Simulation summary

transition-state theory on HSE06-D3(BJ)//r2SCAN+rVV10 with a ωB97M-V cluster correction gives the reaction O-SiMe(OMe)2* + H2O → O-SiMe(OH)(OMe)* + MeOH (co-reactant's ligand exchange; following O-H* + SiMe(OMe)3 → O-SiMe(OMe)2* + MeOH; the grafted Si is bonded to one O of the surface) on α-cristobalite SiO2(101) with 4.9 single silanols per nm² (1.63 nm² cell) (remark: r2SCAN+rVV10 missed its lab check on barriers; a higher saddle may lie on the way) a log10 of the rate constant of crossing the barrier in s⁻¹ (from the adsorbed state, 300 °C) of -0.2 and a log10 of the rate constant of crossing the barrier in s⁻¹ (from the adsorbed state, 400 °C) of 1.5.
r2SCAN gives a Ga atom (bonded to 4 O; 3.77 Å from the defect) at an O vacancy (charge 0; the missing O was bonded to 1 Ga and 2 Zn; nearest metals Ga at 1.5 Å, Zn at 1.6 Å, Zn at 1.7 Å, Zn at 3.5 Å and Zn at 3.6 Å) in a-GaZnO (Ga:Zn = 1:1) (remark: such values missed their lab check; a learned potential made the glass) a quadrupole coupling C_Q of ⁷¹Ga of -14.0 MHz and a field-gradient asymmetry η of 0.67.
PBEsol predicts that the band of the wag of CH2 bonded to C and Ga (mixed with the rock of CH3 bonded to C; 2 modes per cell) at the reacting site after the step O-H* + GaEt3 → O-GaEt2* + C2H6 on hydroxylated m-HfO2(-111) with 2.3 terminal and 2.3 bridging OH groups per nm² (1.3 nm² cell) (remark: such values missed their lab check in r2SCAN+rVV10; the product may have lower forms) has a harmonic wavenumber (intensity-weighted mean) of 1171 cm-1.
binary-encounter-Bethe (BEB) theory on G0W0 levels//ωB97X-D3(BJ) predicts that gaseous iPrCpH (name: 1-isopropylcyclopentadiene) (remark: not checked against measurements) has an electron-impact ionization rate coefficient (Maxwellian electrons, kT = 2 eV) of 6.5e-16 m³/s, an electron-impact ionization rate coefficient (Maxwellian electrons, kT = 3 eV) of 4.7e-15 m³/s, an electron-impact ionization rate coefficient (Maxwellian electrons, kT = 5 eV) of 2.9e-14 m³/s and an electron-impact ionization rate coefficient (Maxwellian electrons, kT = 10 eV) of 1.5e-13 m³/s.